{"formula": "transition state of the gas-phase ligand exchange Cu(dmap)2 + BCl3 → Cu(dmap)Cl + BCl2OCH(CH2N(CH3)2)(CH3)", "case": "doublet path; dmap: 1-dimethylamino-2-propoxide", "xc": "ωB97X-D3(BJ)", "interatomic distance R(B-O) of the incipient bond [Å]": 1.36, "Mayer bond index for the forming B-O bond": 1.33}
{"formula": "the first transition state in the aqueous cleavage of the B-O bond of [B(OH)3-OSiH3]⁻ (a cluster model of borosilicate glass) by HF", "case": "3 further explicit waters, etchant at 1 mol/L, dissociative path; at this point: B-O breaks", "xc": "B3LYP-D4/C-PCM", "length of the B–O bond to the leaving group [Å]": 1.857, "magnitude of the unstable-mode frequency [cm^-1]": 195}